First-principles data

Compound  System  Method  Remark  Result
Si-H bond cleavage in SiH$_{2}$(GeH$_{3}$)-H (SiGe cluster model) by aqueous HF$_{2}$⁻  explicit solvation by 3 further H2O, 1 mol dm⁻³ etchant, by an associative mechanism  ωB97M-V/C-PCM//B3LYP-D4  this method missed its lab check  free energy of the pre-reaction complex with respect to the isolated reactants at 25 °C 39.8 kJ mol⁻¹; free energy of the Si–F bond-forming transition state TS1 relative to the isolated reactants at 25 °C 56.8 kJ mol⁻¹; Gibbs energy of the addition intermediate at 25 °C measured from the isolated reactants 48.8 kJ mol⁻¹; Gibbs free energy of TS2 (Si–H bond cleavage with H transfer) relative to the separated reactants at 25 °C 76.4 kJ mol⁻¹; free energy of the product complex with respect to the isolated reactants at 25 °C -50.0 kJ mol⁻¹
the aqueous cleavage of the Si-C bond of Si(OSiH3)3-CH3 (a cluster model of a low-k organosilicate) by water (helped by NH3)  3 further explicit waters, etchant at 1 mol/L, associative path  r2SCAN-D4/SMD//B3LYP-D4  this method missed its lab check  free energy of the pre-reaction complex with respect to the isolated reactants at 25 °C 32.2 kJ mol⁻¹; free energy of TS1 (Si–O formation with H transfer) relative to the isolated reactants at 25 °C 62.4 kJ mol⁻¹; Gibbs energy of the addition intermediate at 25 °C measured from the isolated reactants 54.6 kJ mol⁻¹; Gibbs energy of the Si–C cleavage/H-transfer transition state (TS2) at 25 °C measured from the reactants at infinite separation 157.1 kJ mol⁻¹; free energy of the product complex with respect to the isolated reactants at 25 °C -81.9 kJ mol⁻¹
aqueous cleavage of the Ga-O bond of [Ga(OH)3-OSi(OH)3]⁻ (a cluster model of a silicate of Ga) by HF with H3O⁺  1 M pre-complexed etchant, +3 explicit H2O, new metal-ligand bond forms first  ωB97M-V/SMD//B3LYP-D4  this method missed its lab check; includes the metal's uptake of water; the metal may hold too few waters; forms with a further bridge, which can be much lower, were left out  free energy of the pre-reaction complex with respect to the isolated reactants at 25 °C -42.9 kJ mol⁻¹; free energy of the Ga–F bond-forming transition state TS1 relative to the isolated reactants at 25 °C -18.4 kJ mol⁻¹; Gibbs free energy at 25 °C of intermediate Int1 (after the metal binds a new ligand other than water, before bond cleavage) referenced to the infinitely separated reactants -62.0 kJ mol⁻¹; ΔG‡(TS2, H transfer) measured from the separated reactants at 25 °C -46.9 kJ mol⁻¹; G$_{rel}$ of intermediate 2 after coordination of a new non-water ligand to the metal and before bond cleavage (25 °C, reference: separated reactants) -49.0 kJ mol⁻¹; Gibbs free energy of TS3 (Ga-O bond cleavage) relative to the separated reactants at 25 °C -34.0 kJ mol⁻¹
the aqueous cleavage of the Si-N bond of SiF-NH at a corner of the cage Si4(NH)6, whose other corners bear H (a cluster model of silicon nitride) by water  3 further explicit waters, in pure water, associative path  r2SCAN-D4/SMD//B3LYP-D4  this method missed its lab check  free energy of the pre-reaction complex with respect to the isolated reactants at 25 °C 10.4 kJ mol⁻¹; ΔG$_{TS1}$ vs. isolated reactants (Si–O bond making plus 3 H transfers, T = 25 °C) 61.5 kJ mol⁻¹; G$_{rel}$ of the 1st intermediate (adduct, T = 25 °C, referenced to separated reactants) -35.2 kJ mol⁻¹; second-intermediate free energy referenced to the free reactants (adduct, 25 °C) -34.2 kJ mol⁻¹; ΔG‡(TS2) with respect to the separated reactants for Si–N bond scission at 25 °C -30.4 kJ mol⁻¹; free energy of the product complex with respect to the isolated reactants at 25 °C -110.7 kJ mol⁻¹
aqueous-phase scission of the germanium–tin bond in GeF$_{3}$-SnH$_{3}$ (a molecular model for GeSn) by the HF$_{2}$⁻ ion  explicit solvation by 3 further H2O, 1 mol dm⁻³ etchant, by an associative mechanism  LC-ωPBE-D3(BJ)/SMD//B3LYP-D4  this method missed its lab check  free energy of the pre-reaction complex with respect to the isolated reactants at 25 °C 31.5 kJ mol⁻¹; free energy of TS1 (Ge–F formation with H transfer) relative to the isolated reactants at 25 °C 28.5 kJ mol⁻¹; G$_{rel}$ of the 1st intermediate (adduct, T = 25 °C, referenced to separated reactants) 8.4 kJ mol⁻¹; free energy of the second transition state (Ge–F bond formation and hydrogen transfer) with respect to the isolated reactants at 25 °C 31.2 kJ mol⁻¹; second-intermediate free energy referenced to the free reactants (adduct, 25 °C) 28.5 kJ mol⁻¹; Gibbs free energy of TS3 (Ge-Sn bond cleavage) relative to the separated reactants at 25 °C 134.5 kJ mol⁻¹
Si-O bond breaking (Hf silicate cluster: Si(OH)$_{3}$-OHf(OH)$_{3}$, attacking species: H2O, assisting species: H$_{3}$PO$_{4}$, solvent: water)  explicit solvation by 3 further H2O, 1 mol dm⁻³ etchant, by an associative mechanism  r2SCAN-D4/SMD//B3LYP-D4  this method missed its lab check; includes the metal's uptake of water; the metal may hold too few waters; forms with a further bridge, which can be much lower, were left out  free energy of the pre-reaction complex with respect to the isolated reactants at 25 °C -81.2 kJ mol⁻¹; free energy of TS1 (Si–O formation with H transfer) relative to the isolated reactants at 25 °C -0.4 kJ mol⁻¹; G$_{rel}$ of the 1st intermediate (adduct, T = 25 °C, referenced to separated reactants) -10.2 kJ mol⁻¹; ΔG‡(TS2, H transfer) measured from the separated reactants at 25 °C -6.6 kJ mol⁻¹; second-intermediate free energy referenced to the free reactants (adduct, 25 °C) 2.9 kJ mol⁻¹; free energy of the product complex with respect to the isolated reactants at 25 °C -73.6 kJ mol⁻¹
aqueous cleavage of the Si-O bond of Si(CH3)3-OSi(OH)3 (a cluster model of a silylated oxide or low-k film) by water (helped by H2PO4⁻)  explicit solvation by 3 extra waters, 1 molar etchant, direct channel, not via an adduct  r2SCAN-D4/SMD//B3LYP-D4  this method missed its lab check  free energy of the pre-reaction complex with respect to the isolated reactants at 25 °C -5.6 kJ mol⁻¹; Gibbs free energy of the transition state (Si–O formation, Si–O cleavage and 4 H transfers) relative to the separated reactants at 25 °C 103.5 kJ mol⁻¹; free energy of the product complex with respect to the isolated reactants at 25 °C 4.9 kJ mol⁻¹
the aqueous cleavage of the Si-O bond of Si(OH)3-OAs(OH)2 (a cluster model of arsenic-doped oxide) by HF2⁻  3 further explicit waters, etchant at 1 mol/L, associative path  LC-ωPBE-D3(BJ)/SMD//B3LYP-D4  this method missed its lab check  free energy of the pre-reaction complex with respect to the isolated reactants at 25 °C 17.5 kJ mol⁻¹; free energy of TS1 (Si–F formation with H transfer) relative to the isolated reactants at 25 °C 53.8 kJ mol⁻¹; G$_{rel}$ of the 1st intermediate (adduct, T = 25 °C, referenced to separated reactants) 35.3 kJ mol⁻¹; ΔG‡(TS2, H transfer) measured from the separated reactants at 25 °C 39.4 kJ mol⁻¹; second-intermediate free energy referenced to the free reactants (adduct, 25 °C) 38.0 kJ mol⁻¹; Gibbs free energy of TS3 (Si-O bond cleavage) relative to the separated reactants at 25 °C 40.4 kJ mol⁻¹
aqueous Sc(OH)$_{2}$(H$_{2}$O)-NHSc(OH)$_{2}$(H$_{2}$O) + HCl reaction (Sc–N cleavage, ScN cluster model)  1 M pre-complexed etchant, +3 explicit H2O, new metal-ligand bond forms first  ωB97M-V/C-PCM//B3LYP-D4  this method missed its lab check; includes the metal's uptake of water; the metal may hold too few waters; forms with a further bridge, which can be much lower, were left out  free energy of the pre-reaction complex with respect to the isolated reactants at 25 °C -151.1 kJ mol⁻¹; free energy of the Sc–Cl bond-forming transition state TS1 relative to the isolated reactants at 25 °C -103.3 kJ mol⁻¹; ΔG of the intermediate vs. separated reactants (bond intact, new ligand other than H2O on the metal, 25 °C) -153.0 kJ mol⁻¹; Gibbs free energy ΔG at 25 °C of the second transition state, in which the Sc–N bond breaks and H is transferred, referenced to infinitely separated reactants -82.2 kJ mol⁻¹; free energy of the product complex with respect to the isolated reactants at 25 °C -172.8 kJ mol⁻¹
the aqueous cleavage of the Si-N bond of Si(OSiH3)3-NHSiH3 (a cluster model of silicon oxynitride) by HF  3 further explicit waters, etchant at 1 mol/L, associative path  ωB97M-V/SMD//B3LYP-D4  this method missed its lab check  free energy of the pre-reaction complex with respect to the isolated reactants at 25 °C 30.5 kJ mol⁻¹; free energy of TS1 (Si–F formation with H transfer) relative to the isolated reactants at 25 °C 57.9 kJ mol⁻¹; G$_{rel}$ of the 1st intermediate (adduct, T = 25 °C, referenced to separated reactants) 51.9 kJ mol⁻¹; ΔG‡(TS2, H transfer) measured from the separated reactants at 25 °C 52.4 kJ mol⁻¹; second-intermediate free energy referenced to the free reactants (adduct, 25 °C) -3.1 kJ mol⁻¹; Gibbs free energy of TS3 (Si-N bond cleavage) relative to the separated reactants at 25 °C 14.4 kJ mol⁻¹
aqueous cleavage of the Si-O bond of Si(OSiH3)F2-OSiH3 (a cluster model of SiO2) by water (helped by acetic acid)  explicit solvation by 3 further H2O, 1 mol dm⁻³ etchant, by an associative mechanism  ωB97M-V/SMD//B3LYP-D4  this method missed its lab check  free energy of the pre-reaction complex with respect to the isolated reactants at 25 °C 28.1 kJ mol⁻¹; free energy of the Si–O bond-forming transition state TS1 relative to the isolated reactants at 25 °C 40.8 kJ mol⁻¹; G$_{rel}$ of the 1st intermediate (adduct, T = 25 °C, referenced to separated reactants) 24.0 kJ mol⁻¹; G(TS2, 2 H transfers) − G(separated reactants) at 25 °C 46.5 kJ mol⁻¹; second-intermediate free energy referenced to the free reactants (adduct, 25 °C) 29.4 kJ mol⁻¹; Gibbs free energy of TS3 (H transfer) relative to the separated reactants at 25 °C 42.3 kJ mol⁻¹
Si-N cleavage reaction in silicon nitride wet etching by aqueous HF$_{2}$⁻ (model cluster Si(NH$_{2}$)$_{3}$-N(SiH$_{3}$)$_{2}$)  explicit solvation by 3 further H2O, 1 mol dm⁻³ etchant, by an associative mechanism  ωB97M-V/C-PCM//B3LYP-D4  this method missed its lab check  free energy of the pre-reaction complex with respect to the isolated reactants at 25 °C 35.0 kJ mol⁻¹; free energy of the Si–F bond-forming transition state TS1 relative to the isolated reactants at 25 °C 54.1 kJ mol⁻¹; Gibbs energy of the addition intermediate at 25 °C measured from the isolated reactants 3.8 kJ mol⁻¹; Gibbs free energy ΔG at 25 °C of the second transition state, in which the Si–N bond breaks and H is transferred, referenced to infinitely separated reactants 93.6 kJ mol⁻¹; free energy of the product complex with respect to the isolated reactants at 25 °C -23.3 kJ mol⁻¹
Sc–O bond cleavage in Sc(OH)$_{2}$(H$_{2}$O)-OSc(OH)$_{2}$(H$_{2}$O) (a cluster model of Sc$_{2}$O$_{3}$) by F⁻ in aqueous solution  3 extra explicit H2O, [etchant] = 1 M, incoming ligand coordinates to the metal first  LC-ωPBE-D3(BJ)/SMD//B3LYP-D4  this method missed its lab check; includes the metal's uptake of water; the metal may hold too few waters; forms with a further bridge, which can be much lower, were left out  free energy of the pre-reaction complex with respect to the isolated reactants at 25 °C -31.9 kJ mol⁻¹; free energy of the Sc–F bond-forming transition state TS1 relative to the isolated reactants at 25 °C 4.8 kJ mol⁻¹; ΔG of the intermediate vs. separated reactants (bond intact, new ligand other than H2O on the metal, 25 °C) -68.1 kJ mol⁻¹; ΔG‡(TS2) with respect to the separated reactants for Sc–O bond scission at 25 °C -22.2 kJ mol⁻¹; free energy of the product complex with respect to the isolated reactants at 25 °C -25.8 kJ mol⁻¹
the aqueous cleavage of the Ge-Ge bond of Ge(GeH3)(OH)2-GeH3 (a cluster model of germanium) by acid hydrolysis with H3O⁺  3 further explicit waters, etchant at 1 mol/L, direct path with no adduct  r2SCAN-D4/SMD//B3LYP-D4  this method missed its lab check; probably too high, as the hydronium must stay beside the bond  free energy of the pre-reaction complex with respect to the isolated reactants at 25 °C 12.3 kJ mol⁻¹; Gibbs energy of the transition state relative to the separated reactants (Ge-O forms, Ge-Ge breaks and H transfer, 25 °C) 166.2 kJ/mol; free energy of the product complex with respect to the isolated reactants at 25 °C 14.8 kJ mol⁻¹
aqueous-phase hydrolysis of the Si-O linkage by H$_{3}$O⁺ in the Si(OH)$_{3}$-OSiF$_{3}$ cluster representing SiO$_{2}$  explicit solvation by 3 further H2O, 1 mol dm⁻³ etchant, by an associative mechanism  r2SCAN-D4/SMD//B3LYP-D4  this method missed its lab check; probably too high, as the hydronium must stay beside the bond  free energy of the pre-reaction complex with respect to the isolated reactants at 25 °C 24.5 kJ mol⁻¹; free energy of the Si–O bond-forming transition state TS1 relative to the isolated reactants at 25 °C 61.6 kJ mol⁻¹; Gibbs energy of the addition intermediate at 25 °C measured from the isolated reactants 59.3 kJ mol⁻¹; Gibbs free energy ΔG at 25 °C of the second transition state, in which the Si–O bond breaks and H is transferred, referenced to infinitely separated reactants 75.1 kJ mol⁻¹; free energy of the product complex with respect to the isolated reactants at 25 °C 41.0 kJ mol⁻¹
aqueous oxidation of the Si-Si bond of SiH-Si under the dimer of a nine-atom cage cut from Si(100) and capped with H (a cluster model of silicon) by peracetic acid  3 additional explicit water molecules, 1 M etchant, single-step oxidation  ωB97M-V/SMD//B3LYP-D4  this method missed its lab check  free energy of the pre-reaction complex with respect to the isolated reactants at 25 °C 21.2 kJ mol⁻¹; Gibbs energy of the transition state relative to the separated reactants (2 Si-O bonds form, Si-Si breaks, O-O breaks and 4 H transfers, 25 °C) 112.8 kJ/mol; free energy of the product complex with respect to the isolated reactants at 25 °C -455.3 kJ mol⁻¹
aqueous oxidation of the Si-Si bond of SiH(OH)-Si on an edge of a ten-atom cage cut from silicon and capped with H, as on a (100) face (a cluster model of silicon) by peracetic acid  with 3 extra water molecules treated explicitly, 1 mol L⁻¹ etchant, oxidation via a multistep mechanism  PBE0-D3(BJ)/SMD//B3LYP-D4  this method missed its lab check  free energy of the pre-reaction complex with respect to the isolated reactants at 25 °C 10.4 kJ mol⁻¹; ΔG$_{TS1}$ vs. isolated reactants (Si–O bond making plus 3 H transfers, T = 25 °C) 73.7 kJ mol⁻¹; Gibbs energy of the addition intermediate at 25 °C measured from the isolated reactants 46.0 kJ mol⁻¹; Gibbs energy of the second transition state relative to the separated reactants (2 Si-O bonds form, Si-Si breaks and O-O breaks, 25 °C) 73.4 kJ/mol; free energy of the product complex with respect to the isolated reactants at 25 °C -468.6 kJ mol⁻¹
the aqueous cleavage of the Si-N bond of Si(NHSiH3)3-NH2 (a cluster model of silicon nitride) by water (helped by F⁻)  3 further explicit waters, etchant at 1 mol/L, associative path  LC-ωPBE-D3(BJ)/SMD//B3LYP-D4  this method missed its lab check  free energy of the pre-reaction complex with respect to the isolated reactants at 25 °C 23.5 kJ mol⁻¹; free energy of the Si–O bond-forming transition state TS1 relative to the isolated reactants at 25 °C 104.6 kJ mol⁻¹; Gibbs energy of the addition intermediate at 25 °C measured from the isolated reactants 14.1 kJ mol⁻¹; free energy of the product complex with respect to the isolated reactants at 25 °C -26.3 kJ mol⁻¹
hydrolysis of the Si-Si bond in SiF$_{3}$-Si(SiH$_{3}$)$_{3}$ (a cluster model of silicon) in aqueous solution  3 additional explicit water molecules, pure water, associative mechanism  PBE0-D3(BJ)/SMD//B3LYP-D4  this method missed its lab check  free energy of the pre-reaction complex with respect to the isolated reactants at 25 °C 24.7 kJ mol⁻¹; free energy of TS1 (Si–O formation with H transfer) relative to the isolated reactants at 25 °C 51.8 kJ mol⁻¹; G$_{rel}$ of the 1st intermediate (adduct, T = 25 °C, referenced to separated reactants) 6.9 kJ mol⁻¹; free energy of the second transition state (Si–Si bond breaking) with respect to the isolated reactants at 25 °C 68.8 kJ mol⁻¹; relative free energy of the bond-cleaved second intermediate bearing a new group on its center (25 °C, sum of isolated reactants set to zero) 45.5 kJ mol⁻¹; ΔG‡ of TS3 (step with 3 H transfers) with respect to the separated reactants at 25 °C 49.4 kJ mol⁻¹
water attack on SiH(OH)$_{2}$–OSiH$_{3}$ (molecular model of hydridosilsesquioxane) in the aqueous phase with cleavage of the Si–O bond  3 additional explicit water molecules, pure water, associative mechanism  ωB97M-V/C-PCM//B3LYP-D4  this method missed its lab check  free energy of the pre-reaction complex with respect to the isolated reactants at 25 °C 11.7 kJ mol⁻¹; Gibbs energy of the addition intermediate at 25 °C measured from the isolated reactants 89.7 kJ mol⁻¹; free energy of the product complex with respect to the isolated reactants at 25 °C 28.0 kJ mol⁻¹
aqueous Si–O bond cleavage in the low-k SiCOH model cluster Si(OSiH$_{3}$)$_{2}$(CH$_{3}$)–OSiH$_{3}$ by H2O with the assistance of ethylenediamine  explicit solvation by 3 further H2O, 1 mol dm⁻³ etchant, by an associative mechanism  LC-ωPBE-D3(BJ)/SMD//B3LYP-D4  this method missed its lab check  free energy of the pre-reaction complex with respect to the isolated reactants at 25 °C 26.6 kJ mol⁻¹; free energy of TS1 (Si–O formation with H transfer) relative to the isolated reactants at 25 °C 62.6 kJ mol⁻¹; Gibbs energy of the addition intermediate at 25 °C measured from the isolated reactants 39.8 kJ mol⁻¹; ΔG‡(TS2) with respect to the separated reactants for Si–O bond scission at 25 °C 55.4 kJ mol⁻¹; free energy of the product complex with respect to the isolated reactants at 25 °C 13.4 kJ mol⁻¹
aqueous cleavage of the Si-O bond of SiF3-OAs(OH)2 (a cluster model of arsenic-doped oxide) by acid hydrolysis with H3O⁺  explicit solvation by 3 further H2O, 1 mol dm⁻³ etchant, by an associative mechanism  ωB97M-V/SMD//B3LYP-D4  this method missed its lab check; probably too high, as the hydronium must stay beside the bond  free energy of the pre-reaction complex with respect to the isolated reactants at 25 °C 36.1 kJ mol⁻¹; free energy of the Si–O bond-forming transition state TS1 relative to the isolated reactants at 25 °C 47.1 kJ mol⁻¹; G$_{rel}$ of the 1st intermediate (adduct, T = 25 °C, referenced to separated reactants) 39.5 kJ mol⁻¹; ΔG‡(TS2, H transfer) measured from the separated reactants at 25 °C 59.1 kJ mol⁻¹; second-intermediate free energy referenced to the free reactants (adduct, 25 °C) 54.1 kJ mol⁻¹; Gibbs free energy change for forming the third intermediate (adduct) from the isolated reactants at 25 °C 44.0 kJ mol⁻¹
aqueous cleavage of the Si-H bond of Si(SiH3)3-H (a cluster model of silicon) by HF with H3O⁺  direct reaction with 1 M pre-associated etchant without forming an adduct, 3 extra explicit solvent waters  ωB97M-V/C-PCM//B3LYP-D4  this method missed its lab check  free energy of the pre-reaction complex with respect to the isolated reactants at 25 °C 40.4 kJ mol⁻¹; activation free energy ΔG‡ for Si–H scission with Si–F bond formation and 3 H transfers at 25 °C (referenced to infinitely separated reactants) 129.3 kJ mol⁻¹; free energy of the product complex with respect to the isolated reactants at 25 °C -17.9 kJ mol⁻¹
aqueous cleavage of the Si-O bond of C8H24O4Si4 (SMILES C[Si]1(C)O[Si](C)(C)O[Si:1](C)(C)[O:2][Si](C)(C)O1, between its mapped atoms) by OH⁻  explicit solvation by 3 further H2O, 1 mol dm⁻³ etchant, by an associative mechanism  ωB97M-V/SMD//B3LYP-D4  this method missed its lab check  free energy of the pre-reaction complex with respect to the isolated reactants at 25 °C 32.9 kJ mol⁻¹; free energy of the Si–O bond-forming transition state TS1 relative to the isolated reactants at 25 °C 72.6 kJ mol⁻¹; Gibbs energy of the addition intermediate at 25 °C measured from the isolated reactants 61.6 kJ mol⁻¹; ΔG‡(TS2) with respect to the separated reactants for Si–O bond scission at 25 °C 83.0 kJ mol⁻¹; free energy of the product complex with respect to the isolated reactants at 25 °C 16.6 kJ mol⁻¹